Computed values

SrMo3O6(PO4)2 in P21/m, (10-1) surface, ending in O over MoO3 | r²SCAN+U | local magnetic moment of the topmost Mo atoms: 0.43 Bohr magnetons
rock-salt GaTe (111) surface, top layer Te, then Ga and, on the other side, top layer Ga, then Te | DFT (r2SCAN) | mean specific surface energy: 0.18 J m-2 | average of the principal surface stresses (mean of both faces, tension positive): 0.0 N/m